Simulation summary

Crystal	Space group	System	Functional	Remark	Result
amorphous In-Ga-Zn oxide (In:Ga:Zn = 2:3:1)	-	O atom (bonded to 2 Ga and 1 Zn at 1.82 to 1.99 Å), defect-free, quenched sample 5	LAK on r2SCAN geometries	such values missed their lab check; a learned potential made the glass	C_Q(¹⁷O) 5.16 MHz
bare rutile TiO2(110)	-	ordered monolayer of the thiol C2H6S (R-SH → RS* + H*, R = ethyl, H* on a surface anion), 3.49 molecules per nm², 2 per cell	r2SCAN+rVV10 on rev-vdW-DF2 geometries	not checked against measurements; sensitive to the slab's thickness; protons moved, so the layer isn't quite the equation's product	SAM formation energy per molecule vs the unfunctionalized surface and gas-phase precursor (negative if exothermic) -1.14 eV
second transition state in the aqueous cleavage of the Si-N bond of Si(NH2)F2-N(SiH3)2 (a cluster model of silicon nitride) by F⁻ with NH4⁺	-	3 further explicit waters, etchant at 1 mol/L, its parts already together, associative path; at this point: H transfer	ωB97M-V/SMD//B3LYP-D4	-	Si-N Wiberg bond order (bond to the leaving group) 0.74; IAO partial charge of the central Si 1.94 e; IAO charge q(N) of the leaving atom -1.33 e
W	Pm-3n	interstitial Be	optB86b-vdW on r2SCAN geometries	not checked against measurements	solution energy of Be relative to bulk Be 3.49 eV
the aqueous cleavage of the Si-Si bond of Si(OH)3-SiH2F (a cluster model of silicon) by HF	-	3 further explicit waters, etchant at 1 mol/L, an alternative to the lowest path found, associative path	LC-ωPBE-D3(BJ)/SMD//B3LYP-D4	this method missed its lab check	Gibbs free energy barrier at 25 °C (largest rise from the reactants or any preceding minimum) 94.6 kJ/mol
adsorbed AlI3 on CoAl(110) (mixed Al/Co termination, PF3 precoverage 3.3 nm⁻²)	-	lateral cell area: 0.91 nm²	RPBE//rev-vdW-DF2	the same calculation in rev-vdW-DF2 missed its lab check on clean surfaces; an adsorbed state may be short-lived	adsorption energy (negative values indicate binding) 0.02 eV
RuO(OH)(ads) → RuO2(ads) + H(ads) on RuAl(110) with mixed Al/Ru termination	-	-	harmonic transition-state theory on r2SCAN+rVV10//rev-vdW-DF2	the same calculation in rev-vdW-DF2 missed its lab check on barriers; the slab's lower magnetic state isn't used	decadic logarithm of the forward rate coefficient in s⁻¹ at 200 °C 4.6; decadic logarithm of the forward rate coefficient in s⁻¹ at 300 °C 6.1; decadic logarithm of the forward rate coefficient in s⁻¹ at 400 °C 7.2; log10 k_b (s⁻¹ per site, unit coverages) at 300 °C 2.5
amorphous Ga-Zn-O with Ga:Zn = 1:1	-	Zn atom (bonded to 4 O; 2.61 Å from the defect) at interstitial H (charge -1; as a hydroxyl; nearest metals Zn at 2.3 Å, Zn at 2.5 Å, Zn at 2.6 Å, Zn at 2.6 Å and Ga at 2.8 Å)	r²SCAN	such values missed their lab check; a learned potential made the glass; metals trap two of the electrons; the sign means little, as η is near 1	C_Q (e²qQ/h) of ⁶⁷Zn 26.8 MHz; electric-field-gradient (EFG) asymmetry η 0.92
Al3Ru2	I4/mmm	Al vacancy hopping, native-atom diffusion, not impurity diffusion	r²SCAN	-	ground-state relaxation volume -6.4 Å³; defect relaxation volume in the saddle-point configuration -6.1 Å³
H penetration into Mo(111)	-	5 H per cell (9.7 nm⁻²), the most weakly bound one diffusing from its most stable site in the first 2.15 Å to the most stable site 2.15–4.3 Å below the surface while the others stay on the surface, no tunneling	rev-vdW-DF2 + harmonic transition-state theory	not checked against measurements	log₁₀ rate constant (s⁻¹) at 200 °C 11.4; log₁₀ rate constant (s⁻¹) at 300 °C 11.8; log₁₀ rate constant (s⁻¹) at 400 °C 12.0
bixbyite diindium trioxide	Ia-3	Si substitutional on In adjacent to interstitial O (Si_In–O_i), charge -1, C1 symmetry, local vibrational mode: the 2nd highest of 6 found about its light atoms, mainly a stretch of O-Si	RPBE at r2SCAN's lattice	its lab check passed, but had no case like this; further local modes may be missing	wave number within the harmonic approximation 897 cm-1
amorphous H12Si108 (a-Si:H, 10 at.% H)	-	reaction Si-H + HCl → Si-Cl + H2 of one molecule with one Si-H bond, low-product site with a 1.5 Å Si–H bond, target Si bound to 1 H and 3 Si, leaving H bound to 1 Si	transition-state theory on r2SCAN+rVV10	not checked against measurements; a learned potential made the glass; some cells of the glass have a lower form; no tunnelling or back reaction	log10 of the reaction rate per bond in s⁻¹ at 400 °C, in equilibrium with the gas at 1 bar -1.8; log10 of the reaction rate per bond in s⁻¹ at 900 °C, in equilibrium with the gas at 1 bar 1.7
2H-WSe2 (P63/mmc) with Te on 2.08% of the Se sites (6.7×10²⁰ cm⁻³)	-	bulk layered crystal, periodic array of neutral dopants, at the undoped r2SCAN+rVV10 lattice	r2SCAN+rVV10	not checked against measurements	average relative change in lattice parameter for an unconstrained cell 0.205 %; c-axis lattice strain upon cell relaxation 0.348 %; linear strain transverse to c on releasing the cell constraint 0.133 %; linear lattice strain per unit dopant concentration 3.04 Å³; theoretical bandgap shift caused solely by the dopants' lattice strain 0.015 eV
amorphous In-Zn oxide (In:Zn = 2:1)	-	In atom (bonded to 6 O; 3.68 Å from the defect) at interstitial H (charge -1; as H on metal; nearest metals Zn at 1.8 Å, In at 1.9 Å, Zn at 2.3 Å, Zn at 2.9 Å and In at 3.5 Å)	HSE06 on r2SCAN geometries	such values missed their lab check, which had only other elements; a learned potential made the glass; usually not the lowest form at this charge	¹¹⁵In nuclear quadrupole coupling constant (C_Q) -72 MHz
(-111)-oriented monoclinic HfO2 after surface hydroxylation (2.3 × 10¹⁴ terminal and 2.3 × 10¹⁴ bridging OH groups/cm²)	-	Ta atom (in C8H24N4Ta; bonded to 4 N, and to 2 O of the surface) of the adsorbed product of the step O-H* + Ta(NMe2)5 → O-Ta(NMe2)4* + HNMe2, θ = 0.76 nm⁻²	r2SCAN ΔSCF on r2SCAN+rVV10 geometries	not checked against measurements; the product may have lower forms; less sure for a transition metal in a compound	Ta 4f7/2 core-level binding-energy shift relative to Ta with 5 N neighbours in gaseous PDMAT 0.80 eV; initial-state part of the Ta 4f7/2 shift (relative to Ta bonded to 5 N in gaseous Ta(NMe2)5) 1.65 eV; final-state (screening) part of the Ta 4f7/2 shift (relative to Ta bonded to 5 N in gaseous Ta(NMe2)5) -0.85 eV
SiMe3(OMe) adsorbed on Si(111), with one H on each top Si atom	-	coverage 0.87 per nm², intact	r2SCAN+rVV10	not checked against measurements	E_ads (negative for stable adsorption) -0.30 eV
O vacancy near the interfaces of HfO2 over SiO2 on Si(110)	-	site bound to 2 Si in amorphous SiO2, 0.2 Å from interface 1, where SiO2 meets the upper (110) face of silicon	HSE06	one site in one model; a metastable level; not converged with the cell's size; this method missed its lab check	Fermi energy relative to the Si VBM at which charge states +2 and +1 are equally stable 0.20 eV; energy from the +2/+1 defect level up to the conduction band minimum of silicon 0.93 eV; thermodynamic charge-state transition energy (+2/+1) measured from the valence band top of amorphous SiO2 3.74 eV; E_C − E_t (+2/+1, a-SiO2) 3.73 eV; thermodynamic charge-state transition energy (+2/+1) measured from the valence band top of amorphous HfO2 3.05 eV; E_C − E_t (+2/+1, a-HfO2) 2.50 eV
α-cristobalite SiO2(101) with 4.9 single silanols per nm²	-	reaction O-Mn(EtCp)* + H2S → O-Mn(SH)* + EtCpH (co-reactant's ligand exchange; following O-H* + Mn(EtCp)2 → O-Mn(EtCp)* + EtCpH; the grafted Mn is bonded to one O and one OH of the surface), 1.63 nm² cell	transition-state theory on ωB97M-V//r2SCAN+rVV10	r2SCAN+rVV10 missed its lab check on barriers; the products lie above the transition state	lg(r/s⁻¹) per free surface site, gas → TS, 1 Torr, 100 °C -1.0; lg(r/s⁻¹) per free surface site, gas → TS, 1 Torr, 200 °C -0.3; lg(r/s⁻¹) per free surface site, gas → TS, 1 Torr, 300 °C 0.1; lg(r/s⁻¹) per free surface site, gas → TS, 1 Torr, 400 °C 0.5; log10[k(100 °C)/s⁻¹], starting from the adsorbed state 3.2; log10[k(200 °C)/s⁻¹], starting from the adsorbed state 5.0
Ge(111), with one H on each top Ge atom	-	etch step (*Ge)GeH(OH)2 + HF(g) → *GeH + GeHF(OH)2(g) (HF breaking the last Ge-Ge back bond), 1.25 nm² cell	r2SCAN+rVV10	not checked against measurements	E_ads of the reactant (negative if bound) -0.58 eV; overall reaction energy (isolated reactants to isolated products) -0.09 eV; relative energy of the adsorbed product state (separated reactants = 0) -0.34 eV; desorption energy of the gas-phase product 0.25 eV
the gas-phase oxidative addition RhH(CO)3 + HF → RhH2F(CO)3	-	-	transition-state theory with Eckart tunneling on r2SCAN-D4//ωB97X-D3(BJ)	the same calculation in ωB97M-V missed its lab check on rates; may be far slower at low pressure	log10 of the high-pressure-limit rate constant (cm³ molecule⁻¹ s⁻¹) at 100 °C -28.4; log10 of the high-pressure-limit rate constant (cm³ molecule⁻¹ s⁻¹) at 200 °C -25.2; log10 of the high-pressure-limit rate constant (cm³ molecule⁻¹ s⁻¹) at 300 °C -23.1; log10 of the high-pressure-limit rate constant (cm³ molecule⁻¹ s⁻¹) at 400 °C -21.5
monoclinic zirconium(IV) oxide	P21/c	C substitutional on O adjacent to a N substitutional on O (C_O–N_O), charge +3, on the O site with 3 Zr at 2.05 to 2.16 Å, atom: Zr with 5 O at 2.02 to 2.12 Å, 1 N at 2.37 Å and 1 C at 2.49 Å, 2.4 Å from the defect	HSE06 ΔSCF on r2SCAN geometries	such values missed their lab check, which had only other elements	Zr 3d core-electron binding energy shift (ΔCEBE) relative to the pristine lattice 0.85 eV
C vacancy near the SiO2 interface on both polar faces of 4H-SiC (model 3)	-	C-terminated (000-1) 4H-SiC/SiO2 interface 2, site 0.7 Å from it on the 4H-SiC side, bonded to 4 Si	r²SCAN	one site in one model; one charge is only metastable; the same calculation in HSE06 missed its lab check	-1/-2 CTL referenced to the 4H-SiC VBM 2.63 eV
zirconium(IV) silicate	I41/amd	Y substitutional on Zr (Y_Zr), charge +1, spin 1, about C1 symmetry, nucleus: Zr with 8 O at 2.06 to 2.31 Å, 7.08 Å from the atom with the most spin	PBEsol on HSE06 geometries	the isotropic part is numerically unsure by about 3 MHz; the isotropic part lacks core polarization	⁹¹Zr Fermi contact term A_iso 3.43 MHz
Zn at the coincidence interface of Ru(0001) with two sheets of graphene	-	one solute atom per 0.82 nm², matched at 13:16 surface cells, rotated by 13.9°, graphene strained by -1% and -1%	rev-vdW-DF2	the same calculation in r2SCAN missed its lab check; an idealized interface, with no sites tried inside the graphene	ΔW_sep per solute atom (Rice-Wang), solute on the Ru fracture surface, negative for embrittlement -0.17 eV